- thermal ALD of iridium films on Ir(211) from IrF6, with H2 as the second reactant, doses: 10 Pa for 2 s then 100 Pa for 10 s, with 5 s purges: a mean-field microkinetic model on optB88-vdW//rev-vdW-DF2 (worse than guessing on published processes) (remark: this model missed its lab check; every site acts as a step edge in the model; etching; that may be false, as this functional puts deposition too far uphill) net Ir growth per cycle (200 °C) -4.9 atoms/nm², net Ir growth per cycle (300 °C) -9300 atoms/nm², net Ir growth per cycle (400 °C) -40000 atoms/nm²